Calculations on Si substituting for P in Ba3P2O8 (R-3m) (1 in 8) with r2SCAN yield a net spin magnetisation per cell of 1 μ_B and a largest on-site spin moment of 0.300 μ_B. With TPSSh, we obtain for the neutral phosphorus vacancy (V_P) (next to 1 Al and 3 Ga) in Ga₂Al₂NP₃ (R3m) (32-site supercell) (remark: doubtful) a net spin magnetisation per cell of 0.476 μ_B and a largest on-site spin moment of 0.062 μ_B. Calculations on a hafnium-for-niobium substitution (Hf_Nb) in LiNbO₃ (Pm) (site fraction 1/6) with PBEsol (remark: doubtful: the moment doesn't fit the electron count, so bands are partly filled on this k-mesh) yield a net spin magnetisation per cell of 0.534 μ_B and a largest on-site spin moment of 0.102 μ_B. With r2SCAN+rVV10, we obtain for a chromium-for-ruthenium substitution (Cr_Ru) in FeSi-type RuSi (P2₁3) (site fraction 1/16) a net spin magnetisation per cell of 2.018 μ_B and a largest on-site spin moment of 2.309 μ_B. Calculations on a neutral hydrogen interstitial defect (Hᵢ) in CsK₂ScP₂O₈ (P3̄m1) (28-site supercell) with r2SCAN+rVV10 (remark: doubtful) yield a net spin magnetisation per cell of 1 μ_B. Calculations on a bismuth-for-calcium substitution (Bi_Ca) in okayamalite (Ca₂B₂SiO₇) (site fraction 1/8) with r2SCAN (remark: doubtful: the cell isn't fully relaxed) yield a net spin magnetisation per cell of 1 μ_B and a largest on-site spin moment of 0.217 μ_B. Calculations on neutral interstitial phosphorus (Pᵢ) in B₄P₂AsSb (P4̄m2) (32-site supercell) with WC yield a net spin magnetisation per cell of 0.986 μ_B and a largest on-site spin moment of 0.199 μ_B. With r2SCAN, we obtain for a carbon-for-phosphorus substitution (C_P) (site 1 of 3) in Ga₆Al₂N₅P₃ (Pm) (site fraction 1/6) (remark: doubtful) a net spin magnetisation per cell of 0.112 μ_B and a largest on-site spin moment of 0.071 μ_B. With PBEsol, we obtain for a neutral Li interstitial in K3CrO8 (I-42m) (24-atom cell) (remark: doubtful: the cell isn't fully relaxed) a net spin magnetisation per cell of 3 μ_B and a largest on-site spin moment of 1.685 μ_B. Calculations on the neutral chlorine vacancy (V_Cl) in Cs₂OsCl₆ (Fm3̄m) (36-site supercell) with HSE06 yield a net spin magnetisation per cell of 7 μ_B and a largest on-site spin moment of 1.629 μ_B. With r2SCAN+SOC, we obtain for Er substituting for Sr in rock-salt SrO (Fm-3m) (25% Er) (remark: doubtful) a net spin magnetisation per cell of 2.624 μ_B, a largest on-site spin moment of 2.438 μ_B and a magnitude of the largest atomic orbital magnetic moment of 1.211 μ_B. Calculations on Bi substituting for Si (site 1 of 4) in TiSi2C3 (Cm) (1 in 16) with PBEsol yield a net spin magnetisation per cell of 0.958 μ_B and a largest on-site spin moment of 0.091 μ_B. With r2SCAN, we obtain for a tin-for-bismuth substitution (Sn_Bi) in Gd₃Au₃Bi₄ (I4̄3d) (site fraction 1/16) (remark: doubtful) a net spin magnetisation per cell of 85 μ_B. Calculations on a thallium-for-cadmium substitution (Tl_Cd) in a sheet of CdBr₂ (site fraction 1/12) with PBEsol yield a net spin magnetisation per cell of 1 μ_B and a largest on-site spin moment of 0.276 μ_B. With BEEF-vdW, we obtain for MoPt₇N₁₆ (P1̄) (dopants far apart) (remark: doubtful: the moment doesn't fit the electron count, so bands are partly filled on this k-mesh) a net spin magnetisation per cell of 4.583 μ_B and a largest on-site spin moment of 1.983 μ_B. With PBEsol, we obtain for P substituting for N in NiCN2 (Cmcm) (1 in 16) (remark: doubtful) a net spin magnetisation per cell of 0.322 μ_B and a largest on-site spin moment of 1.161 μ_B. Calculations on the neutral zinc vacancy (V_Zn) (site 2 of 2) in MgCdZn₆O₈ (P3m1) (32-site supercell) with r2SCAN+D3(BJ) yield a net spin magnetisation per cell of 1.991 μ_B and a largest on-site spin moment of 0.457 μ_B. With LDA, we obtain for neutral interstitial manganese (Mnᵢ) in NaMnBi (P4/nmm) (24-site supercell) (remark: doubtful: the moment doesn't fit the electron count, so bands are partly filled on this k-mesh) a net spin magnetisation per cell of 3.294 μ_B and a largest on-site spin moment of 3.465 μ_B. Calculations on neutral interstitial nitrogen (Nᵢ) in H₂HgNCl (Pmma) (40-site supercell) with r2SCAN+D3(BJ) yield a net spin magnetisation per cell of 1 μ_B and a largest on-site spin moment of 0.342 μ_B. Calculations on a sulfur-for-oxygen substitution (S_O) (next to 4 Ga) in CuGa₅O₈ (F4̄3m) (site fraction 1/16) with HSE06 yield a net spin magnetisation per cell of 0.000 μ_B and a largest on-site spin moment of 0.000 μ_B. Calculations on an oxygen-for-hydrogen substitution (O_H) in a sheet of LuHCl (site fraction 1/8) with PBEsol (remark: doubtful: the moment doesn't fit the electron count, so bands are partly filled on this k-mesh) yield a net spin magnetisation per cell of 0.555 μ_B and a largest on-site spin moment of 0.028 μ_B. With r2SCAN, we obtain for a copper-for-platinum substitution (Cu_Pt) in Cs₂PtF₆ (Fm3̄m) (site fraction 1/4) (remark: doubtful: the moment doesn't fit the electron count, so bands are partly filled on this k-mesh) a net spin magnetisation per cell of 1.548 μ_B and a largest on-site spin moment of 0.896 μ_B. Calculations on a boron-for-silicon substitution (B_Si) (site 3 of 4) in SiO₂ (P2₁/c) (site fraction 1/16) with r2SCAN yield a net spin magnetisation per cell of 1 μ_B and a largest on-site spin moment of 0.304 μ_B. With r2SCAN, we obtain for a nitrogen-for-oxygen substitution (N_O) in a sheet of Sr₂ZnO₂I₂ (site fraction 1/8) (remark: doubtful: the moment doesn't fit the electron count, so bands are partly filled on this k-mesh) a net spin magnetisation per cell of 0.778 μ_B and a largest on-site spin moment of 0.542 μ_B.